DFT results

According to RPBE, TiSi2 (No. 63) (C49-type, a < c < b, sheared along [100] on (001), with the other five stress components relaxed) has a Cauchy shear stress at 1.4% shear strain of 1.79 GPa, a Cauchy shear stress at 3.5% shear strain of 4.42 GPa, a Cauchy shear stress at 7% shear strain of 8.51 GPa, a Cauchy shear stress at 10.5% shear strain of 12.1 GPa and a Cauchy shear stress at 14% shear strain of 14.7 GPa.

At the RPBE level, CdS (No. 216) ((111)[11-2] shear loading, all other σij = 0) shows a Cauchy shear stress at 1.4% shear strain of 0.18 GPa, a Cauchy shear stress at 3.5% shear strain of 0.42 GPa, a Cauchy shear stress at 7% shear strain of 0.78 GPa, a Cauchy shear stress at 10.5% shear strain of 1.10 GPa, a Cauchy shear stress at 14% shear strain of 1.37 GPa and a Cauchy shear stress at 17.5% shear strain of 1.61 GPa.

At the r²SCAN level, AuAl2 (No. 225) (cubic fluorite, shear plane (001), shear direction [110], all other σij = 0) shows a Cauchy shear stress at 1.4% shear strain of 0.74 GPa, a Cauchy shear stress at 3.5% shear strain of 1.83 GPa, a Cauchy shear stress at 7% shear strain of 3.90 GPa and a Cauchy shear stress at 10.5% shear strain of 6.00 GPa.

According to PBEsol, Nb (Im-3m) (in shear on (112) along [11-1], other stresses relaxed) has a Cauchy shear stress at 21% shear strain of 9.20 GPa, a Cauchy shear stress at 24.5% shear strain of 10.8 GPa and a Cauchy shear stress at 28% shear strain of 12.2 GPa.